{"formula": "ruthenium monosilicide", "sg": "Pm-3m", "case": "Ti at the Si position, chemical potentials bounded by the elemental phases or spontaneous vacancy formation, competing compounds not considered", "xc": "DFT (r2SCAN)", "remark": "not checked against measurements", "solution energy (Ru-rich, Ti from bulk Ti) [eV]": -1.37, "solution energy (Si-rich, Ti from bulk Ti) [eV]": -1.10}
{"formula": "α-cristobalite SiO2(101) with 4.9 single silanols per nm²", "case": "gain peak (mostly the umbrella of CH3 bonded to In) in the infrared difference spectrum (after less before, reacting groups only, field normal to the surface, 20 cm-1 line width) of the step O-SiMe3* + InMe3 → O-InMe2* + SiMe4 (earlier: SiMe3(NMe2) binds at O-H and loses NMe2 as HNMe2), 1.6 nm² cell", "xc": "r2SCAN+rVV10", "remark": "not checked against measurements; the product may have lower forms", "infrared intensity gained (per cell, as that of one line of the same height) [km/mol]": 1.1}
{"formula": "the reaction CH3NC(CH3)O* + O* → CH3C(O)NCH2* + OH* on Ni(111)", "xc": "rev-vdW-DF2", "remark": "not checked against measurements", "reaction energy (each species adsorbed separately) [eV]": 0.17}
{"formula": "Nb/Ir(111) (single adatom)", "xc": "DFT-PBEsol", "remark": "the same calculation in r2SCAN+rVV10 missed its lab check on metal adatoms", "adsorption energy from the free atom (negative if bound) [eV]": -7.789}